Formula & Space group & System & Functional & Computed widest DOS gap near the Fermi level EF [eV] & Computed energy gap between occupied and unoccupied states [eV] \\
\hline
tetragonal SrCrF4 & #140 & neutral missing fluorine atom (v_{F}), 24-atom supercell & GGA-PBEsol & 0.773 & 0.773 \\